Computed values

crystal, system, method, remark, result
Al(iPr-amd)Cl adsorbed on Al/Cu-terminated θ-CuAl2(101), "iPr-amd: N,N'-diisopropylacetamidinate", rev-vdW-DF2, -, longest carbon-nitrogen bond length in the adsorbate 1.51 angstrom; Al–Cl bond length in the adsorbate 2.14 angstrom
Al(N(CH3)2)2(EtCp) adsorbed on Al-terminated Ni2Al3(10-11), -, rev-vdW-DF2, "an adsorbate's ring lies on the surface, and has nearly left its metal", longest carbon-nitrogen bond length in the adsorbate 1.49 angstrom